substrate-free ZrO2 film with a thickness of 6 cation layers, cut parallel to the (001) plane of the polar Pca21 crystal, polar axis c, with 1 × (Cl⁻ added on the positive face and H⁺ added on the negative face) per 27 Å² cell
functional: r2SCAN+rVV10
remark: not checked against measurements; rough, as the bare film leaves this phase
ΔE_rxn per pair of charges added to the faces (clean-slab reference, HCl consumed, exothermic if negative): -1.452 eV

substrate-free HfO2 film with a thickness of 6 cation layers, cut parallel to the (100) plane of the polar Pca21 crystal, polar axis c, with 1 × (3 O replaced by 2 N) on each face per 25 Å² cell
functional: r2SCAN on r2SCAN+rVV10 geometries
remark: not checked against measurements; the bare film is only metastable
E_sub per 2 N replacing 3 O (bare film reference, NH3 source, H2O by-product, negative if favorable): 5.402 eV

a free-standing (101) film of 4 cation layers cut from polar orthorhombic (Pca21) Hf0.5Zr0.5O2, polar axis c, Hf and Zr in alternate planes, with 1 × (OH⁻ added on the positive face and H⁺ added on the negative face) per 37 Å² cell
functional: one-shot HSE06 on r2SCAN+rVV10 orbitals and geometries
remark: not checked against measurements; the bare film is only metastable
ΔE_rxn per pair of charges added to the faces (clean-slab reference, H2O consumed, exothermic if negative): -2.473 eV